First-principles data

At the DFT-r2SCAN level, the (100) surface of tetragonal Ti₅In₂Bi [#139] (6.3 Å film) shows a mean distance to the nearest neighbour of 2.884 Å, a distance between the film's outermost nuclei of 4.543 Å and a shortest distance between two atoms of 2.805 Å.

At the N12 level, TaNb2Mo4W4 [C2/m] shows a density of states within about 0.4 eV of the Fermi level of 0.478 states/eV per atom.

At the DFT-PBEsol level, a neutral P vacancy (V(P)) (site 6 of 6) in monoclinic In₃GaAl₂P₆ [#8] (36-atom cell, from the pure elements) (remark: doubtful) shows a formation energy of 2.7 eV.

At the HSEsol level, the (010) surface of orthorhombic Hf₆CoPd₂ [#38] (6.9 Å film) shows a work function of 4.1 eV.

According to DFT-PBEsol, the (100) surface of tetragonal LaIr₂Al₂ [#129] (12.8 Å film) has a density of states within about 0.2 eV of the Fermi level of 0.578 states/eV per atom.

According to DFT-PBEsol, trigonal Ba₂Rh [#164] (remark: without LO-TO splitting) has a highest zone-center phonon of 106 cm-1.

At the DFT-PBEsol level, a neutral Mo vacancy (V(Mo)) in tetragonal Ti₃MoCo₂Cu₂ [#99] (32-atom cell) (remark: doubtful: the result may have an error that comes from the set-up or the analysis) shows a mean outward shift of the defect site's first shell of neighbours of -0.045 Å.

According to DFT-PBEsol, orthorhombic SrMn₂Ge₂ [#69] (remark: doubtful: it relaxed to a cell whose proportions differ from the given one's by over 8%) has a density of states within about 0.4 eV of the Fermi level of 0.600 states/eV per atom, a spin polarisation near the Fermi level of -34.82 %, a shear modulus (Hill average) of 53.62 GPa, a Young's modulus (Hill average) of 129.9 GPa, a largest spin moment on one atom of 2.206 μB and a Poisson's ratio (Hill average) of 0.211.

At the DFT-PBEsol level, a neutral Ni-on-Au antisite in Au2Ni3Sn2 [R-3m] (28-atom cell, from the pure elements) shows a formation energy of 0.4 eV.

At the DFT-PBEsol level, B substituting for C in TaC [I4/mmm] (under -1.6% of biaxial strain in the (001) plane, 1 in 16) shows a density of states within about 0.4 eV of the Fermi level of 0.310 states/eV per atom.

At the DFT-HSE06 level, Na2Li4W3O12 [P-1] shows a theoretical band gap of 6.7 eV.

According to DFT-r2SCAN, a Ta dopant on a Nb site (Ta(Nb)) (site 1 of 2) in a sheet of Nb₂Se₃ (1 in 14) (remark: doubtful) has a height between the outermost atoms of 6.822 Å and a mean distance from the doped site to its 6 nearest neighbours of 2.599 Å.

At the DFT-PBEsol level, a Sr dopant on a Ba site (Sr(Ba)) in monoclinic Ba₂Mg₆In [#12] (1 in 8) shows a substitution energy of 0.0 eV.

At the SevenNet-l3i5 (machine-learned potential) level, rhombohedral ScTi₃Ni₈ [#160] shows a shear modulus (Hill average) of 60.51 GPa, a Young's modulus (Hill average) of 161.6 GPa, an elastic constant C11 of 259.5 GPa, an elastic constant C12 of 130.7 GPa, an elastic constant C13 of 111.1 GPa and an elastic constant C33 of 246.5 GPa.

At the DFT-HSE06 level, tetragonal SrCaMg₈Ge₆ [#139] shows a theoretical band gap of 0.0 eV.

At the DFT (LDA) level, rhombohedral AgBS₂ [#161] shows a theoretical widest gap near the Fermi level of 2.001 eV and a theoretical gap between filled and empty levels of 2.001 eV.

At the DFT-HSE06 level, a neutral Bi vacancy (V(Bi)) in half-Heusler yttrium palladium bismuthide [#216] (24-atom cell) shows a theoretical gap between filled and empty levels of 0.000 eV.

According to DFT-PBEsol, monoclinic Ba₆ZnIn₃Ge₄ [#5] has a formation energy of -0.5 eV/atom.

According to DFT-r2SCAN, a neutral Ag-on-Co antisite in Ru6CoAg [P4/mmm] (32-atom cell, from the pure elements) has a formation energy of 2.0 eV.

According to rVV10, a two-dimensional (2D) nanosheet of monoclinic W₃Mo₂S₆Se₄ [#8] (2 layers) has an electron affinity of 4.1 eV.

At the DFT-HSE06 level, the (010) surface of orthorhombic TiCoNi₂Al₂ [#65] (18.6 Å film) shows a theoretical band gap of 0.0 eV.

At the DFT-r2SCAN level, the (100) surface of tetragonal La₅InSe₄ [#87] (9.7 Å film) shows a mean distance to the nearest neighbour of 2.979 Å, a distance between the film's outermost nuclei of 8.872 Å and a shortest distance between two atoms of 2.895 Å.

According to DFT-PBEsol, monoclinic InGa₄P₄As [#8] has a volume of 22 Å³/atom.

At the DFT-r2SCAN level, the (001) surface of Eu5Pd2 [C2/c] (3.8 Å film) shows a density of states within about 0.2 eV of the Fermi level of 0.809 states/eV per atom, a spin polarisation near the Fermi level of 23.58 % and a largest spin moment on one atom of 7.032 μB.